At the G0W0@PBEsol level, orthorhombic triiron boride (Pnma) shows an electron lifetime at 2 eV (G0W0 on PBEsol) of 3.0 fs, an electron inelastic mean free path at 2 eV (G0W0 on top of PBEsol) of 0.6 nm, an electron inelastic mean free path at 5 eV (G0W0 on top of PBEsol) of 0.4 nm, a G0W0/PBEsol hot-hole lifetime at 2 eV of 3.1 fs, a hot-hole inelastic scattering length at 2 eV by G0W0 starting from PBEsol of 0.3 nm and a λ_maj/λ_min for 2 eV electrons (G0W0/PBEsol) of 11.4.
According to Meep, on r²SCAN, Y4ZnGa3 (Im-3m) has a WGP extinction ratio at 365 nm of 25.4 dB and a TM transmittance of the wire-grid polarizer at 365 nm of 68 %.
At the r²SCAN+rVV10 level, K₂Cu₅Te₅ (Cmcm) shows an E_f of -0.42 eV atom⁻¹.
According to phonons alone in r²SCAN, at 300 K, CaRuB (P4/nmm) has an electron mean free path λ at 300 K (r2SCAN) of 9.4 nm.